Simulation summary

| crystal | space group | system | experimental value | method | result |
|---|---|---|---|---|---|
| GaAs | - | +1.5% shear strain between [110] and [001] | unstrained GaAs (F-43m): thermal conductivity 46 W/(m K) (typical value) | PET-OMat-S+D3(BJ) (machine-learned potential) | mean κ_lat (T = 300 K) 35.46 W m-1 K-1; lattice thermal conductivity (κxx + κyy + κzz)/3 at 300 K with one isotope per element 36.18 W m-1 K-1 |
| 2H-InCuO2 | - | at 4 GPa | - | PET-MAD-S 1.6+D3(BJ) (machine-learned potential) | mean κ_lat (T = 300 K) 14.79 W m-1 K-1; phonon thermal conductivity perpendicular to the c-axis at 300 K 13.93 W m-1 K-1; lattice contribution to the c-axis thermal conductivity at 300 K 16.52 W m-1 K-1; lattice thermal conductivity (κxx + κyy + κzz)/3 at 300 K with one isotope per element 14.94 W m-1 K-1 |
| InNaO2 | R-3m, no. 166 | -0.5% uniaxial strain along [0001] | - | PET-OMat-S (machine-learned potential) | mean κ_lat (T = 300 K) 8.399 W m-1 K-1; phonon thermal conductivity perpendicular to the c-axis at 300 K 10.69 W m-1 K-1; lattice contribution to the c-axis thermal conductivity at 300 K 3.814 W m-1 K-1; lattice thermal conductivity (κxx + κyy + κzz)/3 at 300 K with one isotope per element 8.407 W m-1 K-1 |
| rocksalt PbSe | - | - | thermal conductivity 1.7 W/(m K) (lattice part, approximate) | GGA-PBEsol | mean κ_lat (T = 300 K) 1.876 W m-1 K-1; lattice thermal conductivity (κxx + κyy + κzz)/3 at 300 K with one isotope per element 1.886 W m-1 K-1 |